First-principles data

The (010) surface of Mn2Fe2Co in Fmmm (5.9 Å film) was studied in HSE06, where its total magnetic moment per atom equals 2.78 μB/atom. A freestanding sheet of trigonal Ta₂NiS₄ in No. 164 (2-layer) was studied in v2-sregTM, where its total magnetic moment per atom equals 0.16 μB/atom. A (101̄0) slab of trigonal WTi₂O₆ in No. 162 (8.6 Å slab) was studied in HSE06, where its total magnetic moment per atom equals 0.22 μB/atom. Within HSE03, the (101) surface of Tb2O2Te in I4/mmm (7.4 Å film) is found to have a total magnetic moment per atom of 2.40 μB/atom.